Computed values

Task: estimate the DFT-r2SCAN result for the complex formed by an interstitial F atom and a substitutional Ge atom in diamond cubic Si (q = +1, point group C1, approximately Cs).
Answer: average F–Si bond length (2 bonds of the defect F, 64-site supercell, single k-point) 1.741 Å and net spin magnetic moment 0 μB